{"formula": "gas-phase dissociation GaH2Me → GaH2 + CH3", "xc": "PBE0-D3(BJ)//ωB97X-D3(BJ)", "remark": "not checked against measurements", "bond cleavage energy at 0 K [eV]": 3.13}
{"formula": "Cl at the coincidence interface of Ir(111) with TiN(001)", "case": "one solute atom per 1.02 nm², matched at 16:11 surface cells, rotated by 4.3°, TiN strained by 3.6% and 0.3%", "xc": "RPBE", "remark": "the same calculation in r2SCAN missed its lab check; an idealized interface, with no sites tried inside the TiN", "Rice-Wang ΔW_sep per solute, solute retained on the cleaved Ir surface (< 0 embrittling) [eV]": -3.68}